Sc3RhB2 [Pnma] by DFT-r2SCAN -> density ρ 4.53 g/cm^3, ΔE vs. competing phases 383 meV per atom, crystal binding energy relative to isolated atoms 5.42 eV atom⁻¹, density of states at the Fermi level 0.50 per eV per atom
W7Si3 [P63/mmc] by DFT-r2SCAN -> density ρ 14.97 g/cm^3, ΔE vs. competing phases 271 meV per atom, crystal binding energy relative to isolated atoms 6.85 eV atom⁻¹, density of states at the Fermi level 0.65 per eV per atom
Pb3S [P3] by r²SCAN+rVV10 -> density ρ 9.43 g/cm^3, ΔE vs. competing phases 40 meV per atom, crystal binding energy relative to isolated atoms 3.39 eV atom⁻¹, density of states at the Fermi level 0.28 per eV per atom
MgNb3O6 [P6322] by DFT-r2SCAN -> density ρ 5.56 g/cm^3, ΔE vs. competing phases 68 meV per atom, crystal binding energy relative to isolated atoms 6.50 eV atom⁻¹, density of states at the Fermi level 0.33 per eV per atom
ScTiPt2 [Cmcm] by DFT-r2SCAN -> density ρ 11.65 g/cm^3, ΔE vs. competing phases 19 meV per atom, crystal binding energy relative to isolated atoms 6.17 eV atom⁻¹, density of states at the Fermi level 0.46 per eV per atom
V3ZnN [Pm-3m], no spin by DFT-r2SCAN -> density ρ 6.47 g/cm^3, crystal binding energy relative to isolated atoms 4.62 eV atom⁻¹, density of states at the Fermi level 1.704 per eV per atom
OsSe6 [C2/m] by r²SCAN+rVV10 -> density ρ 6.99 g/cm^3, ΔE vs. competing phases 133 meV per atom, crystal binding energy relative to isolated atoms 3.53 eV atom⁻¹, density of states at the Fermi level 0.28 per eV per atom
YIn3O6 [Ia-3] by DFT-r2SCAN -> density ρ 6.47 g/cm^3, ΔE vs. competing phases 41 meV per atom, crystal binding energy relative to isolated atoms 5.15 eV atom⁻¹